Task: estimate the r2SCAN meta-GGA result for LaPdCuAl2 (space group No. 129).
Answer: real part ε1 of the complex permittivity for 633 nm light -4.2 and imaginary part of the relative permittivity at 633 nm 13